Simulation summary

oxygen vacancy defect in an amorphous Al₂O₃ capacitor with top and bottom Ru(0001) electrodes (2.1 Å from the electrode's outer plane at interface 1, at a site bonded to 2 Al + 1 Ru, 10.5×10¹³ per cm²) was studied in HSE06 (remark: one site in one model; run without spin; not checked against measurements), where its ΔE_f at the gate-electrode Fermi level, O₂ molecules as reference equals 3.60 eV, its energy cost of moving oxygen from this site to an interstitial site deep in the electrode (negative when favourable) equals 4.70 eV and its energy to move O from this site to the nearer interface (negative if favorable) equals 0.57 eV.

an O vacancy in a stack of amorphous HfO2 and amorphous SiO2 between TiN(001) electrodes with 1.7 more O per nm² (2.1 Å from the electrode's outer plane at interface 1 (with the amorphous HfO2), at a site bonded to 2 Hf + 1 Ti, 8.6×10¹³ per cm²) was studied in HSE06 (remark: one site in one model; the defect moves or rebonds away from this site; not checked against measurements), where its ΔE_f at the gate-electrode Fermi level, O₂ molecules as reference equals 5.81 eV, its energy cost of moving oxygen from this site to an interstitial site deep in the electrode (negative when favourable) equals 7.44 eV, its E_scav(O), this site → pre-existing V_N in the electrode (negative = exothermic) equals 1.83 eV and its energy to move O from this site to the nearer interface (negative if favorable) equals 1.30 eV.

La substituting for Hf in a TiN(001)/monoclinic HfO₂(010)/TiN(001) stack (8.3 Å from the electrode's outer plane at interface 1, in the monoclinic HfO2, at a site bonded to 7 O, 9.4×10¹³ per cm²) was studied in r²SCAN (remark: one site in one model; not checked against measurements), where its energy to form the defect with electrons exchanged at the electrode Fermi level and atoms with dhcp lanthanum and hcp hafnium equals 0.56 eV.

Within r²SCAN, N substituting for O in a TiN(001)/monoclinic ZrO₂(010)/TiN(001) stack (3.4 Å from the electrode's outer plane at interface 1, in the monoclinic ZrO2, at a site bonded to 1 Ti + 2 Zr, 9.2×10¹³ per cm²) (remark: one site in one model; the defect moves or rebonds away from this site; includes a wider rearrangement of the stack; not checked against measurements) is found to have a defect formation energy at the electrode Fermi level, referenced to N₂ and O₂ molecules of 2.92 eV.

oxygen vacancy defect in an amorphous Al₂O₃ capacitor with top and bottom Mo(110) electrodes (1.1 Å from the electrode's outer plane at interface 1, at a site bonded to 1 Al + 3 Mo, 8.9×10¹³ per cm²) was studied in PBEsol (remark: one site in one model; not checked against measurements), where its ΔE_f at the gate-electrode Fermi level, O₂ molecules as reference equals 3.98 eV, its energy cost of moving oxygen from this site to an interstitial site deep in the electrode (negative when favourable) equals 3.19 eV and its energy to move O from this site to the nearer interface (negative if favorable) equals -0.23 eV.

Within HSE06, O substituting for N in a stack of orthorhombic Hf₀.₅Zr₀.₅O₂ sandwiched between TiN(111) electrodes (1.2 Å inside the electrode from interface 1, at a site bonded to 6 Ti, 6.3×10¹³ per cm²) (remark: one site in one model; run without spin; not checked against measurements) is found to have a defect formation energy at the electrode Fermi level, referenced to O₂ and N₂ molecules of -1.13 eV.

N on O's site in a stack of orthorhombic Hf0.5Zr0.5O2 between W(001) electrodes (1.8 Å from the electrode's outer plane at interface 2, at a site bonded to 1 W + 2 Zr, 7.5×10¹³ per cm²) was studied in LAK (remark: one site in one model; not checked against measurements), where its defect formation energy at the electrode Fermi level, referenced to N₂ and O₂ molecules equals 2.85 eV.

interstitial O in a stack of amorphous Al2O3 between TaN(001) electrodes (2.9 Å inside the electrode from interface 1, 8.0×10¹³ per cm²) was studied in HSE06 (remark: one site in one model; the defect moves or rebonds away from this site; includes a wider rearrangement of the stack; not checked against measurements), where its ΔE_f at the gate-electrode Fermi level, O₂ molecules as reference equals -2.02 eV.